DFT results

Q: What does r²SCAN give for tetragonal strontium selenide (Sr2Se3) (space group I4_1md)?
A: The electron band mass is 0.40 mₑ.